Simulation summary

Within DFT-LDA, La7Pd3 in P63mc (remark: doubtful: it includes the strain energy of another functional's geometry) is found to have a formation enthalpy of -0.44 eV/atom.